Simulation summary

| crystal | case | theory | q_B(reacting W, TS) [e] | q_B(reacting F, TS) [e] |
|---|---|---|---|---|
| bare W(110) | reaction WF5* → WF4* + F* (further dissociation; following WF6 → WF5* + F*; the grafted W is bonded to four W of the surface), 1.13 nm² cell | r2SCAN+rVV10 | 1.91 | -0.70 |